First-principles data

[AMSET without the carriers' screening of phonons (r2SCAN's bands fitted to HSE06's, with spin-orbit coupling)] stannite Cu2HgGeS4 (I-42m): share of polar phonons in the pure crystal's scattering of electrons at 600 K = 94 %, ratio of the best axis's peak power factor with electrons at 600 K by AMSET to the worst axis's at that doping = 1.1, peak power factor with electrons at 600 K by AMSET along the best axis = 6.0 μW/(cm K²), conductivity with 10¹⁹ electrons per cm³ at 600 K by AMSET = 193 S/cm, mobility with 10¹⁹ electrons per cm³ at 600 K by AMSET = 121 cm²/(V s)
[AMSET without the carriers' screening of phonons (r2SCAN's bands fitted to HSE06's, with spin-orbit coupling)] orthorhombic BaSe2 (C2221), temperature: 600, bands: hse06, carriers: electrons, doping: 19: share of polar phonons in the pure crystal's scattering of electrons at 600 K = 86 %, rate at which polar phonons scatter electrons in the pure crystal at 600 K = 231.5 per ps, conductivity with 10¹⁹ electrons per cm³ at 600 K by AMSET = 31 S/cm, Seebeck coefficient with 10¹⁹ electrons per cm³ at 600 K by AMSET = -496 μV/K
[AMSET without the carriers' screening of phonons (r2SCAN's bands fitted to HSE06's, with spin-orbit coupling)] orthorhombic RbNaAl2Bi2Sb6 (Pmn21), temperature: 600, bands: hse06, carriers: electrons, doping: 19: share of polar phonons in the pure crystal's scattering of electrons at 600 K = 82 %, rate at which polar phonons scatter electrons in the pure crystal at 600 K = 66.8 per ps, conductivity with 10¹⁹ electrons per cm³ at 600 K by AMSET = 80 S/cm, Seebeck coefficient with 10¹⁹ electrons per cm³ at 600 K by AMSET = -369 μV/K
[AMSET without the carriers' screening of phonons (r2SCAN's bands fitted to HSE06's, with spin-orbit coupling)] tetragonal HgAl2SiSb4 (I-42m), temperature: 600, bands: hse06, carriers: electrons, doping: 19: share of polar phonons in the pure crystal's scattering of electrons at 600 K = 83 %, rate at which polar phonons scatter electrons in the pure crystal at 600 K = 17.1 per ps, conductivity with 10¹⁹ electrons per cm³ at 600 K by AMSET = 528 S/cm, Seebeck coefficient with 10¹⁹ electrons per cm³ at 600 K by AMSET = -243 μV/K
[AMSET without the carriers' screening of phonons (r2SCAN's bands fitted to HSE06's, with spin-orbit coupling)] Au3AsS3 (P-3m1): share of polar phonons in the pure crystal's scattering of electrons at 600 K = 92 %, ratio of the best axis's peak power factor with electrons at 600 K by AMSET to the worst axis's at that doping = 3.1, peak power factor with electrons at 600 K by AMSET along the best axis = 14.8 μW/(cm K²), conductivity with 10¹⁹ electrons per cm³ at 600 K by AMSET = 107 S/cm, mobility with 10¹⁹ electrons per cm³ at 600 K by AMSET = 67 cm²/(V s)
[AMSET without the carriers' screening of phonons (r2SCAN's bands fitted to HSE06's, with spin-orbit coupling)] tetragonal LiAuGa2Te4 (I-42m), temperature: 600, bands: hse06, carriers: electrons, doping: 19: share of polar phonons in the pure crystal's scattering of electrons at 600 K = 87 %, rate at which polar phonons scatter electrons in the pure crystal at 600 K = 55.1 per ps, conductivity with 10¹⁹ electrons per cm³ at 600 K by AMSET = 166 S/cm, Seebeck coefficient with 10¹⁹ electrons per cm³ at 600 K by AMSET = -278 μV/K